Within r²SCAN, the Ni₃FeGe₄(101̄) surface (Pm, monoclinic) is found to have a surface energy of 1.53 J/m².
Within r²SCAN, the AuAgCs₂(331) surface (Fm3̄m, cubic) is found to have a surface energy of 0.19 J/m².